Simulation summary

When the band of the bend of SiH bonded to two Cl and Ge (the higher in wavenumber of 2 such; one mode per cell) at the reacting site after the step SiH2Cl2(g) → SiHCl2* + H* (at the two atoms of one dimer (bare Ge and bare Ge)) on clean Si(001)-2×1 (2.4 nm² cell) is calculated with DFT-PBEsol (remark: not checked against measurements; the product may have lower forms; rough, from few k-points), the infrared intensity (per cell, summed over both in-plane directions) is 47 km/mol.